First-principles data

CoCu2S4 in #74 by SevenNet-0 (machine-learned potential) -> transverse acoustic velocity v_T in polycrystalline form 2.300 km s⁻¹, elastic Debye temperature θ_D 306.8 K
Cs2LiGaH4F2 in C2/m by DFT-PBEsol -> transverse acoustic velocity v_T in polycrystalline form 1.799 km s⁻¹, elastic Debye temperature θ_D 237.0 K
NaLiMgMn3O8 in #160 by PET-OMat-S (machine-learned potential) -> transverse acoustic velocity v_T in polycrystalline form 3.671 km s⁻¹, elastic Debye temperature θ_D 547.6 K
RuCoNi2PtAl5 in #38 by PET-OMat-S (machine-learned potential) -> transverse acoustic velocity v_T in polycrystalline form 3.006 km s⁻¹, elastic Debye temperature θ_D 428.0 K
Zn4HfZr3O12 in R3 by SevenNet-l3i5 (machine-learned potential) -> transverse acoustic velocity v_T in polycrystalline form 3.150 km s⁻¹, elastic Debye temperature θ_D 456.9 K
ordered TiCoSb0.75As0.25 in #215 by DFT-PBE -> transverse acoustic velocity v_T in polycrystalline form 3.273 km s⁻¹, elastic Debye temperature θ_D 426.4 K
ordered ZnSe0.25S0.5Te0.25 in #38 by PET-MAD-S 1.6 (machine-learned potential) -> transverse acoustic velocity v_T in polycrystalline form 2.463 km s⁻¹, elastic Debye temperature θ_D 289.9 K
W2PN3 in #8 by DFT-r2SCAN -> transverse acoustic velocity v_T in polycrystalline form 3.895 km s⁻¹, elastic Debye temperature θ_D 579.6 K
MgMn6Sn5Ge in P6mm by PET-OMat-S (machine-learned potential) -> transverse acoustic velocity v_T in polycrystalline form 2.567 km s⁻¹, elastic Debye temperature θ_D 328.7 K
Cd2Zn2SSe3 in Pm by DFT-PBEsol -> transverse acoustic velocity v_T in polycrystalline form 1.970 km s⁻¹, elastic Debye temperature θ_D 227.3 K
PbSi5GeC5 in #8 by PET-MAD-S 1.6 (machine-learned potential) -> transverse acoustic velocity v_T in polycrystalline form 4.558 km s⁻¹, elastic Debye temperature θ_D 637.7 K
KTlTiF6 in #156 by PET-MAD-S 1.6 (machine-learned potential) -> transverse acoustic velocity v_T in polycrystalline form 1.738 km s⁻¹, elastic Debye temperature θ_D 233.6 K